First-principles data

Within DFT (r2SCAN), LaCo₂GeSi (I4mm, No. 107) is found to have a resistivity times mean free path, ρλ (along c) of 9.264 10⁻¹⁶ Ω m².

Within DSH, Rb₂SnCd₂Te₄ (C2/m, No. 12) is found to have a calculated band gap of 1.9 eV.

Within DFT (r2SCAN), TaPd₆In (P4/mmm, No. 123) is found to have a volume of 16 Å³ per atom.

Within DFT (PBEsol), TaCo2P2 (P-3m1) is found to have a density of states within about 0.2 eV of the Fermi level of 0.531 states/eV per atom, a shear modulus (Hill average) of 100.7 GPa, a Young's modulus (Hill average) of 263.8 GPa, an elastic constant C11 of 350.0 GPa, an elastic constant C12 of 168.9 GPa and an elastic constant C13 of 170.8 GPa.

Within MACE-MPA-0+D3(BJ) (machine-learned potential), chalcopyrite cadmium germanium arsenide (ε_[110] = -3%, uniaxial) is found to have a volume of 25 Å³ per atom.

Be₄Se₃O (P-43m, No. 215) (under uniaxial strain of +2% in the [110] direction, other dimensions fixed) was studied in DFT (PBEsol), where its static dielectric constant equals 10.

In experiments on unstrained Sb2O3 (senarmontite, Fd-3m), the band gap is 4.2 eV. Within GW (G0W0 from HSE06), antimony trioxide (P2₁/c, No. 14) ((010) biaxial strain, ε_∥ = -3.6%, ε_⊥ = 0) is found to have a calculated band gap of 3.5 eV.

Within DFT (r2SCAN), Sc₂MnFeAu₈ (I4/mmm, No. 139) is found to have a density of 14.10 g/cm³, a mean distance to the nearest neighbour of 2.808 Å, a lattice constant a of 4.908 Å, a lattice constant c of 17.38 Å, a mean distance from Mn to its 10 nearest neighbours of 2.829 Å and a mean distance from Fe to its 10 nearest neighbours of 2.819 Å.

spinel cadmium indate ((111)-plane biaxial strain: -2.4%) was studied in hybrid DFT (HSE06) (remark: without LO-TO splitting), where its highest zone-center phonon equals 635 cm⁻¹.

Ca₂AuAg (P4/mmm, No. 123) was studied in DFT (PBEsol), where its elastic constant C13 equals 40.02 GPa, its elastic constant C33 equals 70.45 GPa, its elastic constant C44 equals 25.98 GPa, its Drude plasma energy (mean over directions) equals 6.353 eV, its Drude plasma energy (in the basal plane) equals 6.433 eV and its Drude plasma energy (along c) equals 6.190 eV.

Within DFT (PBEsol), ScAgSeTe (R-3m) (at 1.5 GPa) (remark: doubtful) is found to have a mean electronic relative permittivity of 13.99 and a long-wavelength refractive index (mean over directions) of 3.741.

Within hybrid DFT (HSE06), Pb₂Mn₂S₃Te (Pm, No. 6) is found to have a calculated smallest direct gap of 2.204 eV and a largest spin moment on one atom of 4.435 μB.

Within DFT (r2SCAN), V₃Ru (Immm, No. 71) (lattice fixed to that of Nb₃Ru) is found to have a density of states within about 0.2 eV of the Fermi level of 0.837 states/eV per atom and a mean Fermi velocity of 3.164 10⁵ m/s.

PoSe2 (C2/m) was studied in rVV10 (remark: doubtful: it relaxed to a cell whose proportions differ from the given one's by over 8%), where its bulk modulus equals 35 GPa.

phi-AgIn₂ (I4/mcm, No. 140) ((001)-plane biaxial strain: -2%) was studied in DFT (r2SCAN) (remark: without LO-TO splitting), where its highest zone-center phonon equals 161 cm⁻¹.

Within DFT (r2SCAN), Ti4NbCo5 (P4/mmm) (at 3 GPa) is found to have a density of states within about 0.2 eV of the Fermi level of 0.579 states/eV per atom, a spin polarisation near the Fermi level of 63.00 % and a largest spin moment on one atom of 1.538 μB.